Simulation summary

| compound | system | functional | remark | hydrostatic strain-induced shift in formation energy for charge state q = +1 at ΔV/V = -1.5%, with E<sub>F</sub> at the valence band maximum [meV] | hydrostatic strain-induced shift in formation energy for charge state q = +1 at ΔV/V = +1.5%, with E<sub>F</sub> at the valence band maximum [meV] | formation energy at -2% (001) biaxial strain relative to the unstrained crystal, charge state +1, Fermi level at the valence band maximum [meV] | formation energy at +2% (001) biaxial strain relative to the unstrained crystal, charge state +1, Fermi level at the valence band maximum [meV] | ΔE<sub>f</sub> (q = +1, E<sub>F</sub> = E<sub>VBM</sub>) at -1% strain under uniaxial stress along [100] [meV] | ΔE<sub>f</sub> (q = +1, E<sub>F</sub> = E<sub>VBM</sub>) at +1% strain under uniaxial stress along [100] [meV] |
|---|---|---|---|---|---|---|---|---|---|
| monoclinic gallium oxide | indium–gallium defect pair (In<sub>Ga</sub>–Ga<sub>i</sub>), charge-state-specific ground-state geometry | DFT-HSE06 | not checked against measurements | 496 | -496 | 738 | -710 | 125 | -125 |